Computed values

compound & symmetry & method & computed bandgap energy [eV] \\
\hline
Zn8S6SeTe & R3m & HSE06 & 1.11 \\
AtF3 & Cmcm & DD-r2SCANH & 4.26 \\
ZrSn3S4Se4 & P3m1 & HSE06+D3(BJ) & 1.10 \\
TlPS2Se2 & P1 & r2SCAN & 1.36 \\